Computed values

wurtzite GaN (P6_3mc), magnesium-manganese pair (Mg_Ga–Mn_Ga), charge +1, spin 1, about Cs symmetry, nucleus: Ga with 4 N at 1.93 to 2.02 Å, 3.2 Å from the atom with the most spin, mean of 2 alike | r2SCAN on HSE06 geometries (remark: the isotropic part lacks core polarization; in a test radical the isotropic part was over 25% off the all-electron value) | isotropic hyperfine parameter a(⁶⁹Ga): 27.8 MHz | axial hyperfine coupling constant b of ⁶⁹Ga (with A∥ = a + 2b): 2.42 MHz
beta-Ga2O3, indium-vacancy pair (In_Ga–Va_O), charge +1, spin 1/2, on the Ga site with 4 O at a mean 1.84 Å and the O site with 3 Ga at a mean 1.91 Å, about Cs symmetry, nucleus: Ga with 6 O at 1.92 to 2.08 Å, 3.53 Å from the atom with the most spin, mean of 2 alike | DFT-HSE06 (remark: this charge is never the stable one; the isotropic part lacks core polarization) | isotropic hyperfine parameter a(⁶⁹Ga): 24.1 MHz | axial hyperfine coupling constant b of ⁶⁹Ga (with A∥ = a + 2b): 1.08 MHz
zinc-blende GaP (F-43m), palladium atom occupying a gallium lattice site (Pd_Ga), charge 0, spin 3/2, about Td symmetry, nucleus: Ga with 4 P at 2.36 Å, 6.67 Å from the atom with the most spin, mean of 12 alike | r2SCAN on HSE06 geometries (remark: the ground state is unsure; the isotropic part lacks core polarization; in a test radical the isotropic part was over 25% off the all-electron value) | isotropic hyperfine parameter a(⁶⁹Ga): -2.67 MHz | axial hyperfine coupling constant b of ⁶⁹Ga (with A∥ = a + 2b): -0.12 MHz
zinc-blende GaAs (F-43m), Mn on Ga's site, charge 0, spin 2, about C3v symmetry, nucleus: Ga with 4 As at 2.45 to 2.46 Å, 4.0 Å from the atom with the most spin, mean of 3 alike | DFT-HSE06 (remark: the isotropic part lacks core polarization) | isotropic hyperfine parameter a(⁶⁹Ga): 17.0 MHz | axial hyperfine coupling constant b of ⁶⁹Ga (with A∥ = a + 2b): -0.29 MHz
beta-SiC, gallium atom occupying a silicon lattice site (Ga_Si), 3C polytype, charge 0, spin 1/2, about C3v symmetry, nucleus: Ga with 4 C at 1.98 to 2.11 Å, part of the defect, 2.11 Å from the atom with the most spin | r2SCAN on HSE06 geometries (remark: the isotropic part lacks core polarization; in a test radical the isotropic part was over 25% off the all-electron value) | isotropic hyperfine parameter a(⁶⁹Ga): -99.1 MHz | axial hyperfine coupling constant b of ⁶⁹Ga (with A∥ = a + 2b): 21.7 MHz